Within r²SCAN, tetragonal La₄SnSe₃ [I4/mmm] is found to have a formation energy from the elements of -1.96 eV atom⁻¹.
Within PET-OMat-S (machine-learned potential), rhombohedral RbCN [R3m] is found to have a formation energy from the elements of -0.31 eV atom⁻¹. Experimentally, RbCN (Fm-3m) has a formation enthalpy of -117 kJ/mol (298.15 K).
Within SOGGA, Rb2KHg3Bi2 [R-3m] is found to have a formation energy from the elements of -0.12 eV atom⁻¹.
Within HSE06, rhombohedral Mg₂Zn₂STe₃ [R3m] (remark: doubtful: it includes the strain energy of another functional's geometry) is found to have a formation energy from the elements of -0.82 eV atom⁻¹.
Within HSE06, tetragonal Ni₄AgAl₅ [P4/mmm] (remark: doubtful: it includes the strain energy of another functional's geometry) is found to have a formation energy from the elements of -0.61 eV atom⁻¹.
Within r²SCAN, cubic CeNi [Pm-3m] is found to have a formation energy from the elements of -0.15 eV atom⁻¹. Measurements on CeNi (CrB type, Cmcm) find a formation enthalpy of -60.6 kJ/mol.
Within PBEsol, Ca2BiTaO6 [Fm-3m] is found to have a formation energy from the elements of -2.31 eV atom⁻¹.
TiRuFeAl [F-43m] was studied in SCAN+rVV10, where its formation energy from the elements equals -0.66 eV atom⁻¹.